Calculated properties

[GGA-PBEsol] Ti2HgBr4 in C2/m, (010) surface, 8.6 Å film: average nearest-neighbor distance = 2.600 Å, slab thickness d between the centres of the outermost atoms = 7.216 Å, shortest interatomic distance = 2.433 Å